DFT results

With DFT (PBEsol), we obtain for Ag2Zn2InGaS6 [P1, triclinic] a harmonic mean of the directional hole effective masses of 1.111 m_0.
Calculations on Cs2SbOF5 [I4mm, tetragonal] with DFT (r2SCAN) (remark: doubtful) yield a harmonic mean of the directional hole effective masses of 3.440 m_0.
Calculations on AgBC4P2N2 [Cmm2, orthorhombic] with PBEsol+D3(BJ) yield a harmonic mean of the directional hole effective masses of 1.854 m_0.
With rVV10, we obtain for a 2D sheet of RhTeBr [P21/m, monoclinic] (2 layers) (remark: doubtful) a harmonic mean of the directional hole effective masses of 0.307 m_0.
With rev-vdW-DF2, we obtain for VNICl3 [P-1, triclinic] (remark: doubtful) a harmonic mean of the directional hole effective masses of 1.617 m_0.
Calculations on a 2D sheet of PbZnTe2 [P3m1, trigonal] (2 layers) with rVV10 yield a harmonic mean of the directional hole effective masses of 0.803 m_0.
Calculations on a sheet of Cu2HfSe3 [P21/m] (2 layers) with vdW-DF-C09 yield a harmonic mean of the directional hole effective masses of 0.468 m_0.
Calculations on a 2D sheet of TiS3 (titanium trisulfide) [Cmcm, orthorhombic] (2 layers) with r2SCAN+D3(BJ) yield a harmonic mean of the directional hole effective masses of 0.493 m_0.
Calculations on CsKTe3 [Cmc21, orthorhombic] with MS2 (remark: doubtful) yield a harmonic mean of the directional hole effective masses of 1.058 m_0.
Calculations on a 2D sheet of HfPt2S3Se3 [Cm, monoclinic] (2 layers) with rVV10 yield a harmonic mean of the directional hole effective masses of 0.251 m_0.
With DFT (r2SCAN), we obtain for InGaB4As6 [Cm] a harmonic mean of the directional hole effective masses of 0.211 m_0, a VRH shear modulus G of 79.78 GPa, a VRH-averaged elastic modulus E of 190.9 GPa, a ΔE_mix vs. Imm2 GaB2As3 and Imm2 InB2As3 of 10.69 meV atom⁻¹, a Poisson's ratio (Voigt–Reuss–Hill average) of 0.196 and a hardness (Vickers, empirical estimate) of 12.05 GPa.
Calculations on AgMnBr3 [C2/m, monoclinic] with DFT (PBEsol) yield a harmonic mean of the directional hole effective masses of 1.109 m_0, a VRH shear modulus G of 8.33 GPa, a VRH-averaged elastic modulus E of 22.43 GPa, a maximum spin magnetic moment on a single atom of 4.472 μB, a Poisson's ratio (Voigt–Reuss–Hill average) of 0.347 and a polycrystalline longitudinal elastic wave velocity vl of 2.624 km s⁻¹.